Simulation summary

Calculations on Ge4 Hg1 Te5(02$\bar{2}$7) surface in P3m1, no. 156 with r2SCAN+rVV10 yield a γ$_{surf}$ of 0.37 J/m^2. With r2SCAN+U, we obtain for Na4Cu2TiSnO8 in P-1 a bulk modulus B$_0$ of 108 GPa. With r²SCAN, we obtain for 2H-LiNbS$_2$(0001) surface in P6$_3$/mmc, no. 194 an ionisation energy of 2.07 eV. With r²SCAN, we obtain for Sn1 Y1 in Cmcm, no. 63 a modulus of elasticity in shear of 37 GPa and a Young's modulus of 95 GPa.